Calculated properties

HSE06 run on α-Al2O3, Ga–N complex (Ga(Al)–N(O)), charge +2, spin 1/2, about C1 symmetry, nucleus: Al with 5 O at 1.84 to 1.96 Å and 1 N at 2.10 Å, 2.1 Å from the atom with the most spin (remark: the isotropic part lacks core polarization) finished: a_iso(²⁷Al) = -15.3 MHz, ²⁷Al anisotropic hyperfine constant b (A∥ = a + 2b) = 2.33 MHz
r²SCAN on HSE06 geometries run on AlN, Ga–Zn complex (Ga(Al)–Zn(Al)), charge +1, spin 1, about Cs symmetry, nucleus: Al with 4 N at 1.87 to 1.90 Å, 3.75 Å from the atom with the most spin, mean of 2 alike (remark: the isotropic part lacks core polarization) finished: a_iso(²⁷Al) = -11.4 MHz, ²⁷Al anisotropic hyperfine constant b (A∥ = a + 2b) = 0.47 MHz